Computed values

1. Ba2CoAuN (space group P4/mmm): DFT (LDA) N(E) within ~0.2 eV of EF 0.434 states/eV per atom